Computed values

compound  symmetry  system  theory  remark  result
Pb7CdTe8  Pmmm  -  GGA-PBEsol  -  volume 32.6 Å³/atom
ordered Mg0.5Hg0.5SnP2  I-4, #82  -  r2SCAN meta-GGA  -  mean electron mass 0.09 m_e
gallium niobate  P21212, #18  -  GGA-PBEsol  -  mean electron mass 1.03 m_e
ordered Ga0.8Al0.2Sb0.8As0.2  I-4m2, #119  -  MACE-MPA-0 (machine-learned potential)  -  energy of formation -0.19 eV/atom
ordered Mg0.75Zn0.25Se  P-43m, #215  -  TASK  -  mean electron mass 0.26 m_e
V3Mo2Ru  P4/mmm  -  r2SCAN meta-GGA  -  computed band gap 0.00 eV
Al1 In2 N3  P3m1, #156  at a pressure of 10 GPa  B1WC  -  computed smallest direct gap 1.584 eV
Ge1 Hf1 La1  Fmmm, #69  -  HSE12s  -  computed band gap 0.00 eV
Pb1 Se5 Sn4  C2/m, #12  -  PET-MAD-S 1.6 (machine-learned potential)  without LO-TO splitting  top optical phonon 139 cm-1
Zn3GeN  Pm-3m  -  N12  -  energy of formation 0.38 eV/atom
O6 Ta1 V1 W1  P42nm, #102  -  HLE17  not the ground state  density of states within about 0.4 eV of the Fermi level 0.461 states/eV per atom; spin polarisation near the Fermi level 24.85 %
Cd5HgS5Se  P3m1  -  Stillinger-Weber (force field)  -  volume 25.4 Å³/atom